Task: estimate the HSE06-D3(BJ)//r2SCAN+rVV10 result for the ligand transfer F* + Al(NMe2)3 → NMe2* + AlF(NMe2)2, which hands NMe2 to a top Zn atom (originally bonded to 4 F and 1 O) on surface-fluorinated wurtzite ZnO(101̄0), θ(F) = 11.9 nm⁻² (cell area 1.34 nm²) (remark: not checked against measurements; its electronic state is in doubt; the surface is metastable, as it has a lower form).
Answer: energy of the most strongly bound state found (relative to the separated reactants) -3.32 eV and reaction energy (from the most strongly bound state found to the separated products) 2.24 eV

Q: What does rev-vdW-DF2//r2SCAN+rVV10 give for the ligand transfer F* + GaCl3 → Cl* + GaFCl2, which hands Cl to a top In atom (originally bonded to 6 F) on InF₃(011̄2) (cell area 1.17 nm²) (remark: not checked against measurements)?
A: The energy of the most strongly bound state found (relative to the separated reactants) is -1.87 eV and the reaction energy (from the most strongly bound state found to the separated products) is 1.86 eV.

Task: estimate the rev-vdW-DF2//r2SCAN+rVV10 result for the ligand transfer F* + Al(C2H5)3 → C2H5* + AlF(C2H5)2, which hands C2H5 to a top Zr atom (originally bonded to 5 F and 3 O) on ZrO₂(1̄11) (monoclinic, fluorinated surface, 18.0 F/nm²) (cell area 1.33 nm²) (remark: not checked against measurements; the starting site has a lower form; the surface is metastable, as it has a lower form).
Answer: energy of the most strongly bound state found (relative to the separated reactants) -1.57 eV and reaction energy (from the most strongly bound state found to the separated products) 1.66 eV

Task: estimate the r2SCAN+rVV10 result for the ligand transfer F* + Ga(CH3)3 → CH3* + GaF(CH3)2, which hands CH3 to a top Hf atom (originally bonded to 5 F and 3 O) on HfO₂(1̄11) (monoclinic, fluorinated surface, 18.3 F/nm²) (cell area 1.31 nm²) (remark: not checked against measurements; the starting site has a lower form; the surface is metastable, as it has a lower form).
Answer: energy of the most strongly bound state found (relative to the separated reactants) -0.99 eV and reaction energy (from the most strongly bound state found to the separated products) 1.99 eV

Task: estimate the rev-vdW-DF2//r2SCAN+rVV10 result for the ligand transfer F* + GaCl3 → Cl* + GaFCl2, which hands Cl to a top Al atom (originally bonded to 2 O and 2 F) on fluorinated α-Al2O3(0001), with 10.2 F per nm² (1.37 nm² cell) (remark: not checked against measurements; the starting site has a lower form).
Answer: energy of the most strongly bound state found (relative to the separated reactants) -0.97 eV and reaction energy (from the most strongly bound state found to the separated products) 1.51 eV

Q: What does ωB97M-V//r2SCAN+rVV10 give for the ligand transfer F* + Al(CH3)2(OCH3) → OCH3* + AlF(CH3)2, which hands OCH3 to a top Zr atom (originally bonded to 6 F) on β-ZrF4(100) (1.54 nm² cell) (remark: not checked against measurements)?
A: The energy of the most strongly bound state found (relative to the separated reactants) is -2.70 eV and the reaction energy (from the most strongly bound state found to the separated products) is 2.05 eV.

Q: What does ωB97M-V//r2SCAN+rVV10 give for the ligand transfer F* + SiCl3(CH3) → Cl* + SiFCl2(CH3), which hands Cl to a top Mg atom (originally bonded to 5 F) on MgF₂(110) (cell area 1.58 nm²) (remark: not checked against measurements)?
A: The energy of the most strongly bound state found (relative to the separated reactants) is -1.33 eV.

Q: What does HSE06-D3(BJ)//r2SCAN+rVV10 give for the ligand transfer F* + TiCl4 → Cl* + TiFCl3, which hands Cl to a top Al atom (originally bonded to 5 F) on α-phase AlF₃(112̄0) (cell area 1.39 nm²) (remark: not checked against measurements)?
A: The energy of the most strongly bound state found (relative to the separated reactants) is -1.63 eV and the reaction energy (from the most strongly bound state found to the separated products) is 1.67 eV.